Simulation summary

Crystal & Symmetry & System & Theory & Remark & Result \\
\hline
N dangling bond (backed by two Ga and one Al) with Se in place of the N near the interface of Al2O3 on Al0.25Ga0.75N(0001) & - & 1.3 Å into the Al0.25Ga0.75N from interface 2, the N face, (000-1), of Al0.25Ga0.75N against Al2O3 & TASK & one site in one model; one charge is only metastable; the same calculation in HSE06 missed its lab check & trap energy E$_T$ − E$_V$ for the +1/0 transition, with respect to the Al$_{0.25}$Ga$_{0.75}$N valence band -0.37 eV \\
4H-SiC & - & V$_{Si}$–B$_{Si}$ center, in its lowest form at each charge & HSE06 & the spin is unsure; the pair may not be bound; not checked against measurements & lowest principal value of the defect elastic dipole, q = -3, Fermi energy at the valence-band maximum (expansion positive) -10.0 eV; middle eigenvalue of the elastic dipole tensor, charge state -3, E$_F$ at the valence band maximum (positive for lattice expansion) -4.6 eV; highest principal component of the elastic dipole tensor, P$_{max}$ (charge state -3, Fermi level at the valence band maximum, positive for expansion of the host) 6.7 eV \\
baddeleyite (ZrO$_2$) & - & Ti$_{Zr}$–Mg$_{Zr}$ center, charge -1, spin 1/2, about C1 symmetry, nucleus: Ti with 7 O at 1.78 to 2.51 Å, part of the defect, 4.22 Å from the atom with the most spin & HSE06 & not checked against measurements; this charge is never the stable one & ⁴⁷Ti quadrupolar coupling constant 21.1 MHz; EFG asymmetry (V$_{xx}$ − V$_{yy}$)/V$_{zz}$ 0.86 \\
CoSi2 & Fm-3m & randomly placed Cu atoms on Co sites, 5.8 per 100 lattice sites, or 17% of the Co sites & r2SCAN on PBEsol geometries & - & approximate relative contribution of cobalt to the PDOS at E$_F$ 69 %; approximate relative contribution of silicon to the PDOS at E$_F$ 25 %; approximate relative contribution of copper to the PDOS at E$_F$ 6 % \\
MgO & Fm-3m, cubic & Rh$_{Mg}$ center, net spin 1 μB at charge +2 and 0 μB at charge +1 & DD-r2SCAN & such values missed their lab check & Franck–Condon energy E$_{FC}$ in final charge state +2, from the ground-state geometry of initial charge state +1 1.10 eV; Huang–Rhys factor S for relaxation in charge state +2 from the geometry of charge state +1 14; accepting-mode phonon energy ħΩ for charge state +2, along the +2/+1 configuration coordinate 77 meV; Franck–Condon energy E$_{FC}$ in final charge state +1, from the ground-state geometry of initial charge state +2 1.14 eV; Huang–Rhys factor S for relaxation in charge state +1 from the geometry of charge state +2 14; accepting-mode phonon energy ħΩ for charge state +1, along the +2/+1 configuration coordinate 76 meV \\
diamond (C) & - & Li$_{C}$ center, net spin 2 μB at charge -1 and 1 μB at charge -2 & r²SCAN & such values missed their lab check & Franck–Condon energy E$_{FC}$ in final charge state -1, from the ground-state geometry of initial charge state -2 0.14 eV; Huang–Rhys factor S for relaxation in charge state -1 from the geometry of charge state -2 2.2; accepting-mode phonon energy ħΩ for charge state -1, along the -1/-2 configuration coordinate 65 meV; Franck–Condon energy E$_{FC}$ in final charge state -2, from the ground-state geometry of initial charge state -1 0.17 eV; Huang–Rhys factor S for relaxation in charge state -2 from the geometry of charge state -1 2.2; accepting-mode phonon energy ħΩ for charge state -2, along the -1/-2 configuration coordinate 80 meV \\
Pt_2 on H-terminated Si(100)-(2×1), one H per dimer atom & - & lowest form found, including any reaction with the surface & r2SCAN+rVV10 & an atom lies within the surface; the lowest form lies wholly beneath the top layer; it reacts with the surface, and a lower structure may well be missing & minimum intra-cluster Pt-Pt bond length 2.92 Å; cluster–support adhesion energy, E$_{adh}$ (gas-phase cluster fixed in the adsorbed geometry as reference, positive for binding) 8.91 eV \\
amorphous InGaZnO$_4$ generated with a cooling rate of 3 K/ps & - & O atom (bonded to 1 In, 1 Ga and 1 Zn; 2.60 Å from the defect) at an O vacancy with one H 3.7 Å away (charge -1; as H on metal; the missing O was bonded to 1 In, 1 Ga and 2 Zn; the metals nearest to the vacant site are Ga at 1.2 Å, Ga at 1.7 Å, Ga at 2.8 Å, Zn at 3.0 Å and In at 3.3 Å) & HSE06 on r2SCAN geometries & such values missed their lab check; a learned potential made the glass; it may ionize in a larger cell; metals trap two of the electrons, and in HSE06 such forms are almost never as stable as charge +1; the sign means little, as η is near 1 & oxygen-17 quadrupolar coupling C_Q 4.80 MHz \\